formula  symmetry  functional  elastic Debye temperature θ_D [K]
In₃Al₂Ga₂Sb₂As₅  Cm  PET-OMat-S (machine-learned potential)  260.6
Ag₂Mo₂O₇ (silver dimolybdate)  P1̄  DFT-PBEsol  235.7
NiAu₄  I4/mmm  DFT-PBEsol  182.8
Mg2HfPb  P4/mmm  DFT-HSE06  272.1
Cu₂N₂C₂SO  Pm  rev-vdW-DF2  173.7
HfTi2N3  P21/m  DFT-r2SCAN  697.4
TiNb4  C2/m  DFT-PBEsol  281.1
LaLu₂O₄  Cmcm  DFT-r2SCAN  403.1
TaMoCo₃Ni₃  Amm2  DFT-r2SCAN  476.9
Ca₂TeCl₂  P3̄m1  DFT (LDA)  272.1
MgCd3S2Se2  R3m  PBEsol+D3(BJ)  200.7
PbGe11  C222  GFN1-xTB (tight binding)  262.4